First-principles data

Q: What does vdW-DF2 give for Co2In2Cu [#160] (remark: doubtful: it includes the strain energy of another functional's geometry)?
A: The formation energy from the elements is 0.57 eV atom⁻¹.

Q: What does r²SCAN give for Ga2AlNAs2 [#156]?
A: The formation energy from the elements is -0.30 eV atom⁻¹.